DFT results

When WCo8 (I4/mmm) is calculated with LDA, the net spin moment is 0.97 μB/atom. We ran HSE06 on Cr substituting for Pt in VPt3 (Pm-3m) (1 in 24) and found that its near-Fermi-level density of states (DOS, window half-width ≈ 0.4 eV) is 0.440 states/eV per atom, its degree of spin polarisation around E_F is 30.57 %, its net spin magnetization integrated over the cell is 17.1 μ_B and its highest spin moment of any atom is 3.439 μ_B. We ran mBEEF on RaIrPtO6 (P312) and found that its net spin moment is 0.32 μB/atom. We ran optB86b-vdW on Ta3PdPt2 (P4/mmm) and found that its near-Fermi-level density of states (DOS, window half-width ≈ 0.4 eV) is 0.633 states/eV per atom. When the (100) surface of tetragonal CePdAl3 (6.4 Å film) is calculated with r2SCAN+D3(BJ), the near-Fermi-level density of states (DOS, window half-width ≈ 0.2 eV) is 1.694 states/eV per atom. When the (100) surface of ordered Ga0.4Al0.6As0.6Sb0.4 (I-4m2) (6.2 Å film) is calculated with GAM (remark: doubtful: it includes the strain energy of another functional's geometry), the surface formation energy is 0.52 J/m^2. When ordered Mg0.2Hg0.8O (I4/m) is calculated with r2SCAN, the mass density is 10.91 g cm⁻³, the average nearest-neighbor distance is 2.197 Å, the lattice parameter a is 7.792 Å, the cell parameter along the c axis is 4.545 Å and the mean interatomic distance between mercury and its 6 nearest neighbouring atoms is 2.487 Å. When a (001)-cut slab of KNaZnSe2 (about 8 Å thick (on the ordered crystal's own axes), with O for the outermost Se) is calculated with HSE06, the ionization potential (IP) is 4.49 eV.